First-principles data

When CSi3 (space group R-3m) is calculated with r2SCAN, the calculated density is 2.710 g/cm^3, the average nearest-neighbor distance is 2.023 Å, the a-axis lattice constant is 3.409 Å, the cell parameter along the c axis is 35.17 Å and the mean bond length between the C site and its 4 nearest neighbours is 2.012 Å.